Simulation summary

crystal  space group  functional  net spin moment [Bohr magnetons per atom]
CaHfZrN3  P3m1  GGA-PBEsol  0.00
RbAg2Au3  Cmmm  r²SCAN  0.00